First-principles data

LAK predicts that Ir3RuSr8 (Pm-3m) has a DOS within ~0.4 eV of E_F of 0.761 states/eV per atom.

MS0 gives Ta3Mo2WB6 (C2) a DOS within ~0.4 eV of E_F of 0.329 states/eV per atom and a mixing energy relative to TaMoB2 and TaWB2 in the Amm2 structure of -1.382 meV/atom.

DFT-HSE06 predicts that WNb3O8 (Pm-3m) (+1.6% strain applied along the [111] axis) has a DOS within ~0.4 eV of E_F of 0.707 states/eV per atom, an energy difference ΔE with respect to the unstrained lattice of 0.293 meV/atom and a uniaxial normal stress (compression negative) of 1.623 GPa.

DFT-HSE06 gives Cu2ZrSc3 (P4/mmm) a DOS within ~0.4 eV of E_F of 0.746 states/eV per atom.

DFT-r2SCAN predicts that Pb3SnGe4Si4 (P1) has a DOS within ~0.4 eV of E_F of 0.087 states/eV per atom, a max. Γ phonon freq. (computed cell) of 414.9 cm-1 and a mixing energy relative to SnGeSi and PbGeSi in the C2/m structure of 4.479 meV/atom.

DFT-PBEsol gives PbCdGeO4 (Pmc2_1) (ε_biax = +1.6% in the (100) plane, all other strains zero) a DOS within ~0.4 eV of E_F of 0.137 states/eV per atom, an energy difference ΔE with respect to the unstrained lattice of 2.681 meV/atom and a mean in-plane stress σ_∥ (positive = tensile) of 1.894 GPa.

DFT-HSE06 predicts that SnSr2Ge2 (P2/m) has a DOS within ~0.4 eV of E_F of 0.298 states/eV per atom.

OFR2 predicts that MoTiW2Te8 (P3m1) has a DOS within ~0.4 eV of E_F of 0.265 states/eV per atom.

DFT-HSE06 gives Ga2Se2Te (C2/m) a DOS within ~0.4 eV of E_F of 0.304 states/eV per atom.

DFT-r2SCAN predicts that GaRu2Hf3 (P4/mmm) has a DOS within ~0.4 eV of E_F of 0.591 states/eV per atom and a max. Γ phonon freq. (computed cell) of 213.6 cm-1.

DFT-r2SCAN gives Ga2HfIn3Pd6 (Cmmm) a DOS within ~0.4 eV of E_F of 0.315 states/eV per atom, a max. Γ phonon freq. (computed cell) of 191.0 cm-1 and a mixing energy relative to Pd2InHf and Pd2InGa in the P4/mmm structure of -21.52 meV/atom.

DFT-r2SCAN gives Co5TiS6 (P-31m) a DOS within ~0.4 eV of E_F of 0.725 states/eV per atom and a max. Γ phonon freq. (computed cell) of 398.3 cm-1.

optPBE-vdW predicts that Sn2Ni2BaO7 (I4/mmm) (remark: not the ground state) has a DOS within ~0.4 eV of E_F of 0.115 states/eV per atom, a spin polarisation near the Fermi level of 12.17 % and a largest local magnetic moment (spin contribution) of 1.567 Bohr magnetons.

DFT-PBEsol predicts that PtMn (P4/mmm) has a DOS within ~0.4 eV of E_F of 0.631 states/eV per atom and a largest local magnetic moment (spin contribution) of 3.499 Bohr magnetons. Experimentally, PtMn (P4/mmm) has an ordered moment of 4.3 μB (for Mn, neutron diffraction).

SG4 predicts that AlWSr2O6 (Fm-3m) has a DOS within ~0.4 eV of E_F of 0.410 states/eV per atom.

DFT-PBEsol predicts that TaLuSe4 (C2/c) has a DOS within ~0.4 eV of E_F of 0.108 states/eV per atom, a Voigt–Reuss–Hill shear modulus of 31.08 GPa, a Young's modulus E in the Hill approximation of 81.34 GPa, a max. Γ phonon freq. (computed cell) of 265.8 cm-1, a polycrystalline Poisson's ratio ν (Hill average) of 0.308 and a v_L (polycrystal) of 3.749 km/s.

DFT-PBEsol gives SnNbZr (I4/mmm) a DOS within ~0.4 eV of E_F of 0.607 states/eV per atom.

DFT-PBEsol predicts that LaOs2Si2 (I4/mmm) has a DOS within ~0.4 eV of E_F of 0.532 states/eV per atom and a max. Γ phonon freq. (computed cell) of 398.4 cm-1.

DFT-HSE06 gives Os2GdSi2 (I4/mmm) a DOS within ~0.4 eV of E_F of 0.396 states/eV per atom and a largest local magnetic moment (spin contribution) of 7.061 Bohr magnetons.

DFT-HSE06 gives AlNiCo2NbTi (C2/m) a DOS within ~0.4 eV of E_F of 0.491 states/eV per atom and a max. Γ phonon freq. (computed cell) of 401.8 cm-1.

vdW-DF2 gives Ti2MoC2Si (P3m1) a DOS within ~0.4 eV of E_F of 0.484 states/eV per atom.

DFT-r2SCAN predicts that InHf3 (Fmmm) (remark: doubtful: the average over energy may be far from the value at the Fermi level itself, and can even change the other way) has a DOS within ~0.4 eV of E_F of 0.769 states/eV per atom.

BEEF-vdW predicts that CoPdSi (P4/nmm) has a DOS within ~0.4 eV of E_F of 0.865 states/eV per atom.

DFT-r2SCAN predicts that Al9MoNb2 (Fmmm) has a DOS within ~0.4 eV of E_F of 0.310 states/eV per atom and a max. Γ phonon freq. (computed cell) of 398.7 cm-1.

SCAN+rVV10 gives Ag3Zn3Pd2La4 (Fmm2) a DOS within ~0.4 eV of E_F of 0.649 states/eV per atom.

AM05 gives AgBaO2 (Cmmm) a DOS within ~0.4 eV of E_F of 0.254 states/eV per atom.

DFT-PBEsol gives CdZnTi8 (Cmmm) (remark: doubtful: it relaxed to a cell whose proportions differ from the given one's by over 8%) a DOS within ~0.4 eV of E_F of 1.203 states/eV per atom, a Voigt–Reuss–Hill shear modulus of 37.56 GPa, a Young's modulus E in the Hill approximation of 101.3 GPa, a max. Γ phonon freq. (computed cell) of 273.2 cm-1, a mixing energy relative to Ti4Zn and Ti4Cd in the I4/mmm structure of 14.66 meV/atom and a polycrystalline Poisson's ratio ν (Hill average) of 0.348.

rSCAN gives Pt2SO (Fmmm) a DOS within ~0.4 eV of E_F of 0.152 states/eV per atom.

EV93 gives theta-MnN (I4/mmm) a DOS within ~0.4 eV of E_F of 0.359 states/eV per atom and a largest local magnetic moment (spin contribution) of 3.373 Bohr magnetons. In the lab, MnN (θ, tetragonally distorted rocksalt, I4/mmm) shows an ordered moment of 3.3 μB (for Mn, 298 K, neutron powder diffraction).

rev-vdW-DF2 predicts that Sn2Zn2La3 (Immm) has a DOS within ~0.4 eV of E_F of 0.878 states/eV per atom.

TPSS predicts that B2 MgSc (Pm-3m) has a DOS within ~0.4 eV of E_F of 1.096 states/eV per atom.

DFT-r2SCAN predicts that Nb6CN5 (P-3m1) has a DOS within ~0.4 eV of E_F of 0.435 states/eV per atom.